DFT results

## Sr4Cu4SOSe2F4 (I4mm, tetragonal)
SCAN+rVV10 results
remark: doubtful
hole eff. mass (directional harmonic avg.): 1.006 m₀